Computed values

* aqueous oxidation of the Si-H bond of SiH(SiH3)2-H (a cluster model of silicon) by H2O2 with F⁻, stepwise oxidation mechanism, with 3 additional explicit waters, etchant as a preformed complex at 1 M: DLPNO-CCSD(T)/CBS//B3LYP-D4 plus ωB97M-V/SMD solvation (remark: this method missed its lab check) Gibbs free energy barrier at 25 °C (largest rise from the reactants or any preceding minimum) 120.1 kJ mol⁻¹, lg(k/s⁻¹) per bond from Eyring theory at 25 °C and c(preassociated etchant) = 1 mol/L -8.3
* the aqueous cleavage of the Si-Ge bond of SiHF2-GeH3 (a cluster model of SiGe) by water, 3 further explicit waters, in pure water, associative path: ωB97M-V/C-PCM//B3LYP-D4 (remark: this method missed its lab check; ωB97M-V's barriers for Ge and SiGe are far above those from measured etch rates) Gibbs free energy barrier at 25 °C (largest rise from the reactants or any preceding minimum) 71.3 kJ mol⁻¹, log10 of the Eyring rate constant per bond (s⁻¹) in pure water at 25 °C 0.3
* the aqueous cleavage of the Si-O bond of Si(CH3)-O at a corner of the cage Si4O6, whose other corners bear H (a cluster model of a low-k organosilicate) by OH⁻, 3 further explicit waters, etchant at 1 mol/L, an alternative to the lowest path found, direct path with no adduct: PBE0-D3(BJ)/SMD//B3LYP-D4 (remark: this method missed its lab check) Gibbs free energy barrier at 25 °C (largest rise from the reactants or any preceding minimum) 71.5 kJ mol⁻¹
* Si–O bond cleavage in Si(OH)2F-OSiH3 (a cluster model of SiO2) by HF in aqueous solution, 3 added explicit waters, c(etchant) = 1 mol/L, along the associative path: ωB97M-V/C-PCM//B3LYP-D4 (remark: this method missed its lab check) Gibbs free energy barrier at 25 °C (largest rise from the reactants or any preceding minimum) 51.6 kJ mol⁻¹, log10 k (Eyring, per bond, k in s⁻¹, 25 °C, 1 M etchant) 3.7
* the aqueous cleavage of the Si-O bond of Si(OH)3-OSn(OH)3 (a cluster model of a silicate of Sn) by water, 3 further explicit waters, in pure water, associative path: LC-ωPBE-D3(BJ)/SMD//B3LYP-D4 (remark: this method missed its lab check; the metal has fewer neighbors than in many solids, so may react far more easily than its film; the metal may hold too few waters; forms with a further bridge, which can be much lower, were left out) Gibbs free energy barrier at 25 °C (largest rise from the reactants or any preceding minimum) 62.7 kJ mol⁻¹, log10 of the Eyring rate constant per bond (s⁻¹) in pure water at 25 °C 1.8
* Ti–O hydrolysis (cluster: TiF3-OTi(OH)3, model for: TiO2, reagent and solvent: water), +3 explicit H2O, pure H2O, hydrolysis: PBE0-D3(BJ)/SMD//B3LYP-D4 (remark: this method missed its lab check; the metal has fewer neighbors than in many solids, so may react far more easily than its film; the metal may hold too few waters; ωB97M-V's barriers on metals are below measured ones; forms with a further bridge, which can be much lower, were left out) Gibbs free energy barrier at 25 °C (largest rise from the reactants or any preceding minimum) 52.5 kJ mol⁻¹, log10 of the Eyring rate constant per bond (s⁻¹) in pure water at 25 °C 3.6
* Si-H cleavage reaction between the HF2⁻ anion and SiGe in aqueous media (cluster model: Si(GeH3)2(SiH3)-H), 3 added explicit waters, c(etchant) = 1 mol/L, along the associative path: ωB97M-V/C-PCM//B3LYP-D4 (remark: this method missed its lab check) Gibbs free energy barrier at 25 °C (largest rise from the reactants or any preceding minimum) 89.9 kJ mol⁻¹, log10 k (Eyring, per bond, k in s⁻¹, 25 °C, 1 M etchant) -3.0
* the aqueous cleavage of the Si-C bond of Si(OH)3-CH2SiH3 (a cluster model of SiC or SiCO) by water, 2 further explicit waters, in pure water, a second alternative to the lowest path found, dissociative path: ωB97M-V/C-PCM//B3LYP-D4 (remark: this method missed its lab check) Gibbs free energy barrier at 25 °C (largest rise from the reactants or any preceding minimum) 218.9 kJ mol⁻¹